the gas-phase reaction SbH2(SH) → SbH + H2S by ωB97M(2)//PBE0-D3(BJ) (remark: not checked against measurements) => reaction enthalpy at 298 K 129.9 kJ/mol
h-boron nitride in P6₃/mmc, hexagonal, silicon at an interstitial site (Siᵢ), with the pure elements as reservoirs by HSE (remark: a lower state may be missing; not checked against measurements) => formation energy with Fermi level in mid gap 6.89 eV, most stable charge with Fermi level in mid gap 0.00 e, formation energy with Fermi level at valence band top (charge +2) 1.81 eV, formation energy with Fermi level at valence band top (charge +1) 4.22 eV, formation energy with Fermi level at valence band top (charge 0) 6.89 eV, formation energy with Fermi level at valence band top (charge -1) 10.86 eV
gas-phase dissociation SnHEt → SnEt + H by PBE0-D3(BJ)//ωB97X-D3(BJ) (remark: not checked against measurements) => bond dissociation energy at 0 K 2.51 eV
Cl interstitial in amorphous In-Ga-Zn-O (In:Ga:Zn = 4:2:3), at a site where it rests at charge -1 as a chloride ion, with Cl bonded to Zn at 2.56 Å, In at 2.60 Å, Zn at 2.82 Å, In at 2.98 Å, Fermi level at the conduction band minimum, against ½Cl2 by HSE06 (relaxed in HSE06) (remark: a learned potential made the glass; not checked against measurements; one site in one model; includes a lasting rearrangement of the glass) => formation energy (charge -1) -0.24 eV
the reaction tmeda* → CH3N(CH3)CH2CHN(CH3)CH3* + H* on Co(0001), tmeda: tetramethylethylenediamine by harmonic transition-state theory on r2SCAN+rVV10//rev-vdW-DF2 (remark: the same calculation in rev-vdW-DF2 missed its lab check on barriers) => log10 of the forward rate constant in s⁻¹ (200 °C) 7.9, log10 of the forward rate constant in s⁻¹ (300 °C) 9.0, log10 of the forward rate constant in s⁻¹ (400 °C) 9.7, log10 of the backward rate constant in s⁻¹ (300 °C, per site at unit coverages) 5.4, log10 of the reaction probability per collision from the gas (300 °C) 0.0
gaseous IrO2, name: iridium dioxide by ωB97X-D3(BJ) => Ir-O distance (center to ligand) 1.681 Å, O-Ir-O angle 167 degrees
amorphous oxide with a metal composition of In:Ga:Zn = 3:1:1, O vacancy (charge +1; the missing O was bonded to 3 In and 1 Zn; nearest metals In at 2.1 Å, In at 2.3 Å, Zn at 2.6 Å, In at 2.7 Å and Zn at 2.9 Å) by HSE (remark: not checked against measurements; a learned potential made the glass; it may ionize in a larger cell) => energy relative to the mean of the two neighbouring charge states (positive if this form is never stable) 0.03 eV
polar Pca2₁ phase of HfO₂ with 3.12 cat.% Sr and compensating vacancies on 1.56% of O sites, (111) film at +1% biaxial strain, one quasi-random Hf31SrO63 cell by LDA (remark: not checked against measurements) => lattice constant a 5.214 Å, lattice constant b 5.003 Å, lattice constant c 5.035 Å
β-Si3N4(0001) with 6.0 NH2 and 6.0 NH per nm², F atom (bonded to C; 2.2 Å above the adsorbate-free surface's top heavy atom; one of 3 alike) of intact adsorbed hexafluoroacetylacetone (enol), coverage 0.67 per nm² by r2SCAN+rVV10 (remark: at best metastable, as a reacted form is lower) => bond length F-C 1.35 Å
bare Mo(110) versus amorphous TiO2 with 4.1 OH per nm², initial uptake of MoF6 with no inhibitor, precursor at 10 Pa by transition-state theory on optB88-vdW//r2SCAN+rVV10 (no better than guessing on published processes) (remark: r2SCAN+rVV10 missed its lab check on sticking probabilities; first steps on ideal surfaces, not a film's selectivity; one patch of a glass that a learned potential made; the limits are for a further step that takes 1 s or no time; this approach missed its lab check on selectivity; uptake on Mo(110) may be too high; uptake on TiO2 may be too high) => lower limit of log10 of the uptake rate on Mo(110) over that on TiO2 (250 °C) 1.6, lower limit of log10 of the uptake rate on Mo(110) over that on TiO2 (400 °C) 2.1, upper limit of log10 of the uptake rate on Mo(110) over that on TiO2 (250 °C) 3.0, upper limit of log10 of the uptake rate on Mo(110) over that on TiO2 (400 °C) 3.2
gas-phase dissociative electron attachment e⁻ + SiI(NMe2)3 → SiI(NMe2)2 + NMe2⁻ by B2GP-PLYP-D3(BJ)//ωB97X-D3(BJ) (remark: not checked against measurements) => thermochemical threshold energy at 0 K 3.62 eV
m-HfO₂(001) on a-SiO₂, Si atom (bonded to 2 O at 1.67 to 2.00 Å and 1 Si at 2.58 Å; 3.3 Å from the defect's centre; 2.6 Å into the amorphous SiO2 from the interface) at interstitial Hf (charge -2; 1.1 Å into the amorphous SiO2 from the interface) in a stack by r2SCAN ΔSCF on HSE06 geometries (remark: atoms' shifts narrowly missed their lab check; one small model of the interface; includes a wider rearrangement of the stack; atoms move off their sites; the frozen core made Si's shifts 12% too large in test molecules) => core-level Si 2p binding-energy shift (relative to the same atom without the defect) -4.70 eV
gaseous CoH2F⁻, quartet, anion of: fluorodihydridocobalt by ωB97X-D3(BJ) (remark: a structure keeps a stray imaginary mode) => Hirshfeld charge on the Co atom -0.01 e, Hirshfeld charge on each H atom -0.26 e, Hirshfeld charge on the F atom -0.46 e, Hirshfeld spin population on the Co atom 2.76, Hirshfeld spin population on each H atom 0.07, Hirshfeld spin population on the F atom 0.10
clean (100) surface of TiN, reaction acetone → C3H5O* + H* (by C-H scission, with the H going to the surface's N), 1.16 nm² cell, gas at 10 Pa by transition-state theory on rev-vdW-DF2//r2SCAN+rVV10 (remark: this method missed its lab check on sticking probabilities; its electronic state is in doubt; the product can fall back, so it assumes a further step that takes 1 s; with estimated vibrations) => log10 of the net rate per site in s⁻¹, ignoring competing reactions (150 °C) -6.8, log10 of the net rate per site in s⁻¹, ignoring competing reactions (250 °C) -8.1, log10 of the net rate per site in s⁻¹, ignoring competing reactions (350 °C) -9.0, log10 of the net rate per site in s⁻¹, ignoring competing reactions (450 °C) -9.6
an isolated pair of neutral P and V atoms, lowest electronic state found, relative to the separate atoms by scalar-relativistic LDA (remark: not checked against measurements) => interaction energy (0.45 Å apart) 994.1 eV, interaction energy (0.5 Å apart) 739.7 eV, interaction energy (0.6 Å apart) 438.7 eV, interaction energy (0.7 Å apart) 279.3 eV, interaction energy (0.8 Å apart) 173.8 eV, interaction energy (0.9 Å apart) 104.5 eV
Ru(0001) with no preadsorbed species, loss peak (mostly the O-C stretch of CH3 bonded to O) in the infrared difference spectrum (after less before, reacting groups only, field normal to the surface, 20 cm-1 line width) of the step OMe* + H* → MeOH (earlier: MeOH dissociates at a bond to H), 1.0 nm² cell by r2SCAN+rVV10 (remark: such values missed their lab check in r2SCAN+rVV10; the product may have lower forms) => harmonic wavenumber 1012 cm-1